Formula, Symmetry, Case, Method, Remark, Result
BiGeSeTe2, C2, "biaxial ε∥ = -1%, (001) plane", LDA, -, V/N 29.9 Å³/atom
ordered Sr2.5Ca0.5Ga2As4, C2, -, PBEsol, -, longitudinal sound velocity vl (polycrystalline) 4.186 km/s; transverse acoustic velocity vT in polycrystalline form 2.390 km/s; ΘD (elastic) 267.5 K
C2TaV2, R-3m, same cell size and shape as HfV2C2, HSE06, without LO-TO splitting, highest-frequency Γ mode without LO–TO splitting 627 1/cm
K6O2S, P-31m, at 1.5 GPa, PBEsol0, -, V/N 27.6 Å³/atom
F2NiO2, P-1, same cell size and shape as PdO2F2, rVV10, -, total magnetic moment per atom 0.00 μB per atom
Cd2O5Sc2, R3m, -, HSE06, -, theoretical lowest direct bandgap 3.116 eV; orientationally averaged effective hole mass (harmonic average) 0.975 m_0
ilmenite nickel titanium trioxide, R-3, uniaxial [0001] strain of -1.5%, PBEsol+DMFT, not the ground state, theoretical band gap Eg 3.17 eV
Ca2LaS3, P-3m1, -, MS-PBEl, -, DOS near EF (about ±0.2 eV) 0.281 states/eV per atom